First-principles data

r2SCAN with HSE06 band edges gives an interstitial cobalt atom in ordered In0.25Al0.75P (P-43m) (alloy with ordered site occupancies, growth conditions best suited to forming the defect, μ_Co − μ_Co(elemental) = -0.33 eV) (remark: a lower state may be missing; an unsure finite-size correction; not checked against measurements) an E_form at the VBM (q = +3) of 0.77 eV.
r2SCAN with HSE06 band edges gives an interstitial boron atom in ordered Mg0.125Zn0.875Se (F-43m) (alloy with ordered site occupancies, growth conditions best suited to forming the defect, μ_B − μ_B(elemental) = 0 eV) (remark: a lower state may be missing; the guest may have taken a host atom's site; not checked against measurements) an E_form at the VBM (q = +3) of 0.74 eV.
r2SCAN with HSE06 band edges gives a niobium-on-lithium substitution in ferroelectric LiTaO3 (R3c) (dopant-favourable growth limit, (Δμ_Nb, Δμ_Li) = (-0.27, -1.76) eV with respect to the elements) (remark: an unsure finite-size correction; not checked against measurements) an E_form at the VBM (q = +4) of -14.87 eV and an energy of defect formation with the Fermi level at the gap centre of -3.99 eV.
r2SCAN with HSE06 band edges predicts that Au on Ga's site in luzonite Ga3AlAs4 (P-43m) (an ordered alloy, in the growth that favours it most, with chemical potentials relative to the elements of 0 eV for Au and -0.83 eV for Ga) (remark: a lower state may be missing; not checked against measurements) has an E_form at the VBM (q = +1) of 1.87 eV.